Simulation summary

Within N12, tetragonal ordered LaPd2As1.5Sb0.5 (P-4m2, No. 115) is found to have a volume of 19.7 Å³ per atom. Within r²SCAN, monoclinic Cs2Cu2HfSe4 (P2, No. 3) (C222 configuration, 100% heteroatomic pairs) is found to have a volume of 28.7 Å³ per atom. Within GGA-PBEsol, D022 VAl3 (I4/mmm) (+2% biaxial strain in the (110) plane) is found to have a volume of 14.9 Å³ per atom. Within HISS, TaNb2MoCo8 (P3m1) (remark: doubtful: the cell isn't fully relaxed) is found to have a volume of 13.4 Å³ per atom. trigonal PdNi2InSb (P3m1, No. 156) (+3% isotropic strain within the (0001) plane) was studied in BEEF-vdW, where its volume equals 17.9 Å³ per atom. rhombohedral LiLaSe2 (R-3m, No. 166) was studied in r²SCAN, where its volume equals 26.1 Å³ per atom. Within GGA-PBEsol, chalcopyrite ZnSnP2 (+3% isotropic strain within the (110) plane) is found to have a volume of 23.2 Å³ per atom. Within SevenNet-0 (machine-learned potential), cubic VMo3 (Fm-3m, No. 225) (at 5 GPa) is found to have a volume of 15.0 Å³ per atom.